{"formula": "bond-cleaving attack of water, assisted by NH3, on the Si–O bond of the SiON cluster model Si(NH2)2(OH)-OSiH3 in the aqueous phase", "case": "3 additional explicit water molecules, 1 M etchant, associative mechanism", "xc": "ωB97M-V/C-PCM//B3LYP-D4", "remark": "this method missed its lab check", "Gibbs free energy change from the separated reactants to the product complex at 25 °C [kJ/mol]": 47.8}